{"compound": "monoclinic Cs3Y2PuTe6", "space_group": "C2/m", "method": "r²SCAN+rVV10", "nearest neighbours (Y–Te) [Å]": 3.11, "nearest neighbours (Pu–Te) [Å]": 3.16, "nearest neighbours (Cs–Te) [Å]": 3.76}
{"compound": "tetragonal SrHfRh2", "space_group": "P4/mmm", "method": "r2SCAN", "nearest neighbours (Hf–Rh) [Å]": 2.75, "nearest neighbours (Sr–Rh) [Å]": 3.21}
{"compound": "hexagonal LaPt2Au3", "space_group": "P6/mmm", "method": "r2SCAN", "nearest neighbours (Au–Au) [Å]": 2.75, "nearest neighbours (Pt–Au) [Å]": 2.79, "nearest neighbours (La–Pt) [Å]": 3.18}
{"compound": "Ba7Rh3", "space_group": "P63mc", "method": "r2SCAN", "nearest neighbours (Ba–Rh) [Å]": 3.00}
{"compound": "monoclinic Zr2Nb3Si4", "space_group": "P21/c", "method": "r2SCAN", "nearest neighbours (Si–Si) [Å]": 2.41, "nearest neighbours (Nb–Si) [Å]": 2.55, "nearest neighbours (Zr–Si) [Å]": 2.75}
{"compound": "tetragonal CrRhPt14", "space_group": "P4/mmm", "method": "r2SCAN", "nearest neighbours (Cr–Pt) [Å]": 2.74, "nearest neighbours (Pt–Pt) [Å]": 2.74, "nearest neighbours (Rh–Pt) [Å]": 2.75}
{"compound": "Ag6Ge2O7", "space_group": "P21", "method": "r2SCAN", "nearest neighbours (Ge–O) [Å]": 1.74, "nearest neighbours (Ag–O) [Å]": 2.15}
{"compound": "K6HF5", "space_group": "C2/m", "method": "r2SCAN", "nearest neighbours (K–F) [Å]": 2.63, "nearest neighbours (K–H) [Å]": 2.72}
{"compound": "AgTe2S", "space_group": "Cm", "method": "r²SCAN+rVV10", "nearest neighbours (Te–S) [Å]": 2.42, "nearest neighbours (Ag–S) [Å]": 2.53, "nearest neighbours (Ag–Te) [Å]": 2.79}
{"compound": "WPO5", "space_group": "P212121", "method": "r²SCAN+U", "nearest neighbours (P–O) [Å]": 1.50, "nearest neighbours (W–O) [Å]": 1.81}
{"compound": "monoclinic Sc4BCl5", "space_group": "C2/m", "method": "r2SCAN", "nearest neighbours (Sc–B) [Å]": 2.28, "nearest neighbours (Sc–Cl) [Å]": 2.55}
{"compound": "Pd8Pt3Au", "space_group": "P-1", "method": "r2SCAN", "nearest neighbours (Pt–Pt) [Å]": 2.74, "nearest neighbours (Pd–Pd) [Å]": 2.75, "nearest neighbours (Pd–Au) [Å]": 2.78}